Calculated properties

Q: What does r2SCAN+rVV10 give for the reaction Se-Se + H2 → Se-H + H-Se of one molecule with one Se-Se bond in non-crystalline As2Se3 (at one 2.36 Å bond picked as typical, with the attacked Se bonded to 1 Se and 1 As, and the leaving Se to 1 Se and 1 As at an angle of 108° to the bond, in the product) (remark: a learned potential made the glass)?
A: The interatomic distance between the attacked and leaving selenium atoms is 3.78 angstrom, the Se–H attack distance (target atom to the attacking atom of the molecule) is 1.48 angstrom, the distance between the attacking H of the molecule and the transferred H is 2.72 angstrom and the separation between the departing selenium and the hydrogen being transferred is 1.49 angstrom.